Zn6Zr2Sc(10-10) surface (P6/mmm), 6.4 Å film | DFT (r2SCAN) | work function φ: 4.35 eV
ZnRu2V (Fm-3m), neutral Ru_{Zn}, 32-atom cell, from the pure elements | r²SCAN+D3(BJ)-ATM | E_f: 0.98 eV
V3TiC2P2 (P3m1) | DFT (r2SCAN) | formation energy from the elements: -0.91 eV per atom
Al3Sc4N7 (Cm), neutral V_{N} (site 3 of 7), 42-atom cell | vdW-DF-cx | computed largest eigenvalue gap in the neighborhood of the Fermi level: 0.520 eV | computed energy separation between the highest filled and lowest empty states: 0.000 eV